Calculated properties

Crystal, Symmetry, Case, Functional, Remark, Result
atomic S adsorbed on bare C54-TiSi2(001), -, coverage 0.64 per nm², r2SCAN+rVV10, "the thin slab distorts; the surface is metastable, as it has a lower form", shortest bond from adsorbate S to surface Ti 2.73 Å; shortest bond from adsorbate S to surface Si 2.23 Å
cleavage of the Si–O bond by HCl in water for the Si(OH)3-OSiH3 cluster model of SiO2, -, "1 mol dm⁻³ preassociated etchant, 3 further water molecules treated explicitly, direct adduct-free route, not the lowest-lying one located", DLPNO-CCSD(T)/CBS//B3LYP-D4 plus ωB97M-V/SMD solvation, this method missed its lab check, Gibbs energy barrier at 25 °C (largest rise from the reactants or any minimum reached first) 90.9 kJ/mol
gas-phase electron-impact dissociative ionization e + SnH3Cl → SnH3⁺ + Cl + 2e, -, -, ωB97M-V//ωB97X-D3(BJ), not checked against measurements, thermochemical threshold energy at 0 K 11.52 eV
the reaction SiH2N(CH3)2* → SiHN(CH3)2* + H* on Si-terminated Mo3Si(110), -, -, rev-vdW-DF2, this method missed its lab check; the top lies below the separated reactants or products, activation barrier from the adsorbed reactant 0.29 eV
TiO2 (rutile), -, "(110) film strained 50% of the way to the lattice of IrO2, space group Cmm2, the ideal rutile cell's axes a ≤ b", LDA, the same calculation in PBEsol on the r2SCAN+rVV10 structure missed its lab check, optical permittivity along a 7.61; optical permittivity along b 7.61; optical permittivity along c 8.43
Si(100)-(2×1):H with one H per dimer atom, -, "bis(ethylbenzene)molybdenum adsorbed, supercell area 1.18 nm², p_gas = 10 Pa", transition-state theory on rev-vdW-DF2//r2SCAN+rVV10, not checked against measurements; a structure isn't fully relaxed; an electron probably moves on adsorption; crowded by its periodic images, "log10 of the equilibrium fractional coverage by the intact molecule, ignoring reactions (250 °C) -7.8"
Nb(110) with 3.3 Cl per nm² on its terrace, -, "etch step *NbOCl2 + *Cl → NbOCl3(g) (the Nb is an adatom, and takes Cl from the terrace), 1.23 nm² cell", r2SCAN+rVV10, the saddle may be that of another motion, Bader charge of the reacting Cl atom at the transition state -0.71 e
"Ta-doped SnO2 (P42/mnm, 4.17% of Sn sites substituted, 1.1×10²¹ cm⁻³)", -, "periodically repeated neutral dopants, lattice constants fixed at the undoped r2SCAN values, no SOC", LAK on r2SCAN geometries, not checked against measurements, Fermi level above the conduction band edge (undoped host with as many electrons in jellium) 1.253 eV
Al, Fm-3m, "decohesion at a (111) layer of tantalum atoms substituting for aluminum, 1 Ta per 4 primitive in-plane unit cells (planar density 3.63 × 10¹⁴ cm⁻²), electrically neutral cell, fracture plane between layers initially 2.30 Å apart", PBEsol on rescaled r2SCAN geometries, the same calculation in r2SCAN missed its lab check, "change in the relaxed work of separation per Ta atom (its segregation energy from the crystal to the new surface, negative if it embrittles) 0.53 eV; relative change in the relaxed work of separation (from the pure crystal's) 15.5 %"
single missing O atom in a stack of amorphous Al2O3 between two Ru(0001) electrodes, -, "in the a-Al2O3 dielectric, 7.1 Å from the terminating plane of the electrode at interface 1, first shell of 3 Al, density per area 10.5×10¹³ cm⁻²", HSE06, one site in one model; the charge is unsure; run without spin, charge state at the electrode's Fermi level 2 e
a-Si:H with 10 at.% H (H12Si108 model), -, "reaction Si-H + HF → Si-F + H2 of one molecule with one Si-H bond, arithmetic mean across 3 typical bonds", rev-vdW-DF2 on r2SCAN+rVV10 geometries, the same calculation in r2SCAN+rVV10 missed its lab check on reaction energies; a learned potential made the glass; some cells of the glass have a lower form, "reaction energy (from the free gas and the empty glass, with the by-product removed to the gas, negative if favourable) -0.92 eV"
amorphous InGaZnO4 (cooled at 270 K/ps), -, "O atom (bonded to 2 In and 1 Ga; 2.52 Å from the defect) at an O vacancy holding one H (charge +1; as H on metal; the missing O was bonded to 2 In and 2 Ga; nearest metals Ga at 1.8 Å, In at 2.1 Å, Ga at 2.3 Å, In at 2.5 Å and In at 3.6 Å)", r2SCAN, "not checked against measurements; a learned potential made the glass; without the cell's charged background, about 0.2 eV higher per unit of positive charge; with the core hole its sign may differ", initial-state O 1s binding-energy shift (relative to its element's mean in the defect-free film) -0.20 eV; initial-state O 1s binding-energy shift (relative to the same atom without the defect) 0.15 eV
an isolated pair of neutral Mo and Au atoms, -, "lowest electronic state found, positive if the Au end is positive", scalar-relativistic r2SCAN, -, dipole moment (0.35 Å apart) -1.96 D; dipole moment (0.4 Å apart) -0.26 D; dipole moment (0.45 Å apart) -0.44 D; dipole moment (0.5 Å apart) -2.80 D; dipole moment (0.6 Å apart) -6.67 D; dipole moment (0.7 Å apart) -1.52 D
amorphous Si3N4 with 4.3 NH2 and 4.3 NH per nm², -, "reaction [C6H5S]* + Ru(tmm)(CO)3 → [C6H5S]Ru(tmm)(CO)2* + CO (Ru(tmm)(CO)3 = tricarbonyl(trimethylenemethane)ruthenium) at a full inhibitor layer of benzenethiol (bound by PhSH + NH2* → C6H5S* + NH3; 3.4 per nm²), 1.16 nm² cell", HSE06-D3(BJ)//r2SCAN+rVV10, not checked against measurements; a higher saddle may lie on the way; an unconfirmed saddle; its edge-sharing tetrahedra may be unusually reactive; one patch of a glass that a learned potential made; the slab has a lower form, transition-state energy (relative to the separated reactants) 2.67 eV; activation barrier (from the adsorbed state) 3.19 eV
"SiO2 on InGaZnO4 (both amorphous, model 2)", -, O atom (bonded to 2 Si at 1.67 to 1.72 Å and 1 In at 2.28 Å; 4.9 Å from the defect's centre; 1.8 Å into the amorphous SiO2 from the interface) at an O vacancy (charge +2; 0.4 Å into the amorphous SiO2 from the interface) in a stack, HSE06 ΔSCF, atoms' shifts narrowly missed their lab check; one small model of the interface; includes a wider rearrangement of the stack, core-level O 1s binding-energy shift (relative to the same atom without the defect) 1.52 eV
HMe-amd adsorbed on Al/Rh-terminated RhAl(110), -, "HMe-amd: N,N'-dimethylacetamidine", r2SCAN+rVV10//rev-vdW-DF2, the same calculation in rev-vdW-DF2 missed its lab check on binding energies, harmonic free energy of adsorption at 10 Pa (200 °C) 0.01 eV; harmonic free energy of adsorption at 10 Pa (300 °C) 0.33 eV; harmonic free energy of adsorption at 10 Pa (400 °C) 0.65 eV
(2×2)-O_fcc/Ir(111) at θ_O = 0.25, -, "Cl atom (bonded to Zr, and to Ir of the surface; one of 2 alike) of intact adsorbed ZrCl4, adsorption density 0.98 nm⁻²", r2SCAN ΔSCF on r2SCAN+rVV10 geometries, "its lab check passed, but had no case like this", "core-level Cl 2p3/2 binding energy (from the Fermi level, calibrated to one measured line) 198.22 eV"
chain-C6 adsorbed on Mo(321), -, chain-C6: a chain of bare carbon atoms, rev-vdW-DF2, -, net Bader charge on the adsorbate -3.47 e; work function change on adsorption (one adsorbate per 1.11 nm²) 0.22 eV; highest harmonic wavenumber of the adsorbate 1334 cm-1
otherwise H-saturated Si(001)(2×1), -, "reaction GeH4(g) → GeH3* + H* (dissociative adsorption) at the two atoms of one dimer (bare Ge and bare Ge), 2.36 nm² surface cell", transition-state theory on ωB97M-V//r2SCAN+rVV10, r2SCAN+rVV10 missed its lab check on barriers, "log10 of the rate constant of crossing the barrier in s⁻¹ (from the adsorbed state, 800 °C) 8.8; log10 of the rate constant of crossing the barrier in s⁻¹ (from the adsorbed state, 1000 °C) 9.3"
clean TiN(100) surface, -, "ordered monolayer of the carboxylic acid C9H18O2 (R-COOH → RCOO* + ½ H2, R = octyl), 4.48 molecules per square nanometre, with 2 in the computational cell", BEEF-vdW on rev-vdW-DF2 geometries, not checked against measurements, "reaction energy per molecule (from the uncoated surface and the gas, negative if favourable) -2.63 eV; work function of the uncoated surface 3.14 eV"
α-cristobalite SiO2(101) terminated by 4.9 non-geminal single silanol groups per nm², -, "reaction O-Hf(NEtMe)3* + N2H4 → O-Hf(NEtMe)2(NHNH2)* + HNEtMe (co-reactant's ligand exchange; following O-H* + Hf(NEtMe)4 → O-Hf(NEtMe)3* + HNEtMe; the grafted Hf is bonded to one O and one OH of the surface), 1.63 nm² surface cell", transition-state theory on r2SCAN+rVV10, this method missed its lab check on barriers; a barrierless path may exist; a higher saddle may lie on the way; a lower path may exist, "log10 of the rate constant of crossing the barrier in s⁻¹ (from the adsorbed state, 400 °C) 4.1"
freestanding (111)-oriented nonpolar Pbcn ZrO2 thin film with a thickness of 5 cation layers, -, "indexed using lattice constants 5.0 × 5.6 × 5.2 Å, uncoated, variable-cell relaxation in plane, as-cut area basis", LDA on r2SCAN+rVV10 geometries, "not checked against measurements; the Pbcn crystal isn't quite a minimum; the film left that phase as it relaxed, and what it became depends on the search", "excess energy per surface area (mean of both faces, relative to the crystal) 0.518 J/m²; energy relative to the bulk monoclinic (P21/c) phase 354.0 meV per cation; magnitude of the difference between its faces' vacuum levels 0.00 eV"
Si2N2O, Cmc21, "F on O's site next to O on N's site, in its lowest form at each charge", r2SCAN, the pair may not be bound; not checked against measurements, "relaxation volume (charge +2, Fermi level at the valence band top) -6.2 Å³; relaxation volume (charge +2, Fermi level at the conduction band bottom) 15.1 Å³; slope of the formation energy with tensile biaxial strain in the (001) plane (charge +2, Fermi level at the valence band top) 105 meV/%; slope of the formation energy with tensile strain under uniaxial stress along [100] (charge +2, Fermi level at the valence band top) 77 meV/%"
reaction Sn(O)H(g) + e⁻ → SnO⁺(g) + H⁻(g) + e⁻, -, -, ωB97M-V//ωB97X-D3(BJ), not checked against measurements, thermochemical threshold energy at 0 K 9.51 eV